Computed values

PBEsol gives hexagonal WN in P6<sub>3</sub>/mmc a D<sub>calc</sub> of 16.48 g/cm³, a nearest-neighbor distance averaged over all atoms of 2.176 Å, a lattice parameter a of 2.829 Å, a length of lattice vector c of 5.753 Å and a shortest W nearest-neighbor distance of 2.176 Å. In experiments on WN (phase not stated), the density is 15940 kg/m³.
PBEsol predicts that alpha-quartz SiO<sub>2</sub> in P3<sub>2</sub>21 (+3% [1-100] uniaxial strain, lateral dimensions fixed) has a minimum optical phonon frequency ω<sub>min</sub> at the Γ point (imaginary modes negative) of 105.8 1/cm, a relative permittivity ε<sub>r</sub> (electronic contribution, averaged over directions) of 2.442 and a long-wavelength index of refraction (isotropic average) of 1.563. In the lab, unstrained SiO2 (quartz, P3121) shows a refractive index of 1.544 (at 589 nm, birefringent). In the lab, unstrained SiO2 (α-quartz, P3121) shows an electronic permittivity of 2.4.
PBE+D3(BJ) predicts that Mo4SeS7 in Cm (+2.25% biaxial strain in the (001) plane) (remark: doubtful) has a m<sub>e</sub>* of 0.66 m_0.
MACE-MPA-0 (machine-learned potential) gives GaB2AsSb2 in P3m1 (remark: doubtful: it relaxed to a cell whose proportions differ from the given one's by over 8%) a K<sub>0</sub> of 79 GPa.
PBEsol gives orthorhombic Al<sub>3</sub>P<sub>2</sub>As in Imm2 (lattice parameters set to Ga<sub>3</sub>P<sub>2</sub>As values) (remark: without LO-TO splitting) a top zone-centre optical mode of 441 1/cm.
TPSS gives Pt5Si6 in C2/c (at 6 GPa) a V/N of 15.4 Å³ per atom.
MACE-MPA-0 (machine-learned potential) predicts that LaLuO3 in R-3c has a formation enthalpy of -3.69 eV per atom.
PBEsol predicts that tetragonal Pd<sub>3</sub>As in I-4 (lattice parameters set to Pd<sub>3</sub>P values) has a calculated energy band gap of 0.00 eV.